DFT results

α-cristobalite SiO2(101) with 4.9 single silanols per nm², etch step (*O)3Si(CH3) + OH(g) → (*O)3Si(CH2•) + H2O(g) (OH• taking H), 1.63 nm² cell by HSE06-D3(BJ)//r2SCAN+rVV10 -> bottom of the slab's unoccupied states relative to vacuum at the end of the step, with any evolved gas removed -2.91 eV